DFT results

At the r2SCAN+rVV10 level, a surface Ga atom (bonded to 3 O, and to Cl of the adsorbate; 0.3 Å below the adsorbate-free surface's top heavy atom; one of 5 alike) beside reacted TaCl5 (split into Cl4Ta (on Ga and O) and Cl (on Ga)) on β-Ga$_{2}$O$_{3}$ (010) surface without adsorbates (coverage = 0.73/nm2) (remark: the surface is metastable, as it has a lower form; other products may be lower) shows a shortest Ga–O bond of 1.77 angstrom, a largest bonded Ga–O distance of 1.91 angstrom and a length of the Ga-Cl bond to the adsorbed species of 2.26 angstrom.
According to r2SCAN+rVV10, a surface Ga atom (bonded to 3 O, and to N of the adsorbate; 1.1 Å below the adsorbate-free surface's top heavy atom) beside intact adsorbed SiH2(NHtBu)2 on amorphous InGaZnO4 with 6.9 OH per nm² (coverage 0.43 per nm²) (remark: one small patch, and a learned potential made the glass; the surface is metastable, as it has a lower form; a bond of the surface opens) has a shortest Ga–O bond of 1.83 angstrom, a largest bonded Ga–O distance of 1.88 angstrom and a length of the Ga-N bond to the adsorbed species of 1.98 angstrom.